At the ωB97M-V/SMD//B3LYP-D4 with no outer waters level, [Ni(H2PO4)3(H2O)3]- (solvent: water) (octahedral, triplet, ligand bound by 3 phosphoryl O, protonated at phosphoryl O ×6; ligand, in any protonation state: phosphate) shows a partial charge on Ni from IAO population analysis of 1.40 e, an average net charge per H2PO4 ligand from IAO population analysis of -0.85 e, a mean IAO partial charge on the H₂O ligands of 0.05 e, a partial charge on the most positive H atom from intrinsic atomic orbital analysis of 0.440 e and a Ni spin population of 1.78.
At the ωB97M-V/SMD//B3LYP-D4 with no outer waters level, [NiF(H2O)5]²⁺(aq) (octahedral coordination, spin doublet) shows a partial charge on Ni from IAO population analysis of 1.65 e, an IAO partial charge on coordinated F of -0.58 e, a mean IAO partial charge on the H₂O ligands of 0.19 e, a partial charge on the most positive H atom from intrinsic atomic orbital analysis of 0.463 e and a Ni spin population of 0.90.
According to ωB97M-V/SMD//B3LYP-D4 with no outer waters, aqueous [Ni(C2H8N2)3]²⁺ (octahedral, triplet, ligand bound by 6 amine N; ligand, in any protonation state: ethylenediamine) has a partial charge on Ni from IAO population analysis of 1.27 e, a mean intrinsic atomic orbital charge per ethylenediamine ligand of 0.24 e, a partial charge on the most positive H atom from intrinsic atomic orbital analysis of 0.322 e and a Ni spin population of 1.68.